According to GGA-PBEsol, Ti2Ge (space group No. 189) has a phonon-limited in-plane resistivity ρ_ab at 300 K of 83.19 micro-ohm cm, a phonon-limited resistivity along the c axis at 300 K of 15.25 micro-ohm cm, an electron-phonon interaction constant lambda of 0.171 and a conduction-electron mean free path at 300 K of 7.187 nm. According to GGA-PBEsol, YTa2Ga4 (space group No. 139) has a phonon-limited in-plane resistivity ρ_ab at 300 K of 37.23 micro-ohm cm, a phonon-limited resistivity along the c axis at 300 K of 21.93 micro-ohm cm, an electron-phonon interaction constant lambda of 0.361 and a conduction-electron mean free path at 300 K of 6.437 nm. According to r²SCAN, Y4RuZn3 (space group No. 123) has a phonon-limited in-plane resistivity ρ_ab at 300 K of 39.73 micro-ohm cm, a phonon-limited resistivity along the c axis at 300 K of 48.21 micro-ohm cm, an electron-phonon interaction constant lambda of 0.558 and a conduction-electron mean free path at 300 K of 3.959 nm. According to r²SCAN, SrAlSi (space group No. 109) (in the unit cell of SrGaSi) has a phonon-limited in-plane resistivity ρ_ab at 300 K of 66.69 micro-ohm cm, a phonon-limited resistivity along the c axis at 300 K of 78.12 micro-ohm cm, an electron-phonon interaction constant lambda of 0.845 and a conduction-electron mean free path at 300 K of 3.003 nm. According to GGA-PBEsol, MgAl5 (space group No. 187) has a phonon-limited in-plane resistivity ρ_ab at 300 K of 5.042 micro-ohm cm, a phonon-limited resistivity along the c axis at 300 K of 4.916 micro-ohm cm, an electron-phonon interaction constant lambda of 0.475 and a conduction-electron mean free path at 300 K of 14.54 nm. At the r²SCAN level, YZrNb2Ge2 (space group No. 99) shows a phonon-limited in-plane resistivity ρ_ab at 300 K of 36.14 micro-ohm cm, a phonon-limited resistivity along the c axis at 300 K of 50.73 micro-ohm cm, an electron-phonon interaction constant lambda of 0.397 and a conduction-electron mean free path at 300 K of 4.278 nm. At the GGA-PBEsol level, Li2BaMg2Si2 (space group No. 166) (remark: doubtful) shows a phonon-limited in-plane resistivity ρ_ab at 300 K of 68.24 micro-ohm cm, a phonon-limited resistivity along the c axis at 300 K of 73.39 micro-ohm cm, an electron-phonon interaction constant lambda of 0.147 and a conduction-electron mean free path at 300 K of 12.29 nm. At the r²SCAN level, W3Mo3SnGe (space group No. 146) (in the unit cell of Nb3Mo3SnGe) shows a phonon-limited in-plane resistivity ρ_ab at 300 K of 23.52 micro-ohm cm, a phonon-limited resistivity along the c axis at 300 K of 23.31 micro-ohm cm, an electron-phonon interaction constant lambda of 0.529 and a conduction-electron mean free path at 300 K of 4.935 nm.